Computed values

A sheet of Al2SeS (space group R3m) (3 layers) was studied in LDA (remark: doubtful), where its VBM depth below vacuum equals 5.6 eV. a LuN(001) slab (space group #225) (14.3 Å film) was studied in r2SCAN, where its VBM depth below vacuum equals 3.5 eV. Within r2SCAN, a (100)-cut slab of HfO2 (about 8 Å thick) is found to have a VBM depth below vacuum of 7.5 eV. Within HSE06@PBE, a 2D sheet of PtSnS4 (space group #10) (2 layers) is found to have a VBM depth below vacuum of 6.7 eV. Within AM05, a Ga2InP3(10-10) slab (space group #186) (6.8 Å film) is found to have a VBM depth below vacuum of 5.0 eV. Within PBE0@PBE, a (101)-cut slab of GeO2 (about 7 Å thick, with S for the outermost O) is found to have a VBM depth below vacuum of 7.2 eV. Within PBE, a HfMgN2(110) slab (space group #122) (8.6 Å film) is found to have a VBM depth below vacuum of 3.9 eV. Within HSE06@PBE, an YKS2(11-20) slab (space group #166) (4.0 Å film) is found to have a VBM depth below vacuum of 6.0 eV. Within r2SCAN+D3(BJ), a sheet of YSbI6 (space group R3) (2 layers) is found to have a VBM depth below vacuum of 6.4 eV. In experiments on KF (Fm-3m), the ionisation energy is 10.44 eV (photoelectric threshold). a B1 KF(110) slab (11.3 Å film) was studied in PBE+D3(BJ), where its VBM depth below vacuum equals 5.6 eV. Within r2SCAN+D3(BJ), a Cd3MgO4(010) slab (space group #38) (8.7 Å film) (remark: doubtful: the cells may differ in a second way, such as a distortion that only some of them made, so their differences needn't come from the stated change) is found to have a VBM depth below vacuum of 5.4 eV. Within PBEsol+D3, a 2D sheet of CdCl2-type MgCl2 (2 layers) is found to have a VBM depth below vacuum of 8.5 eV.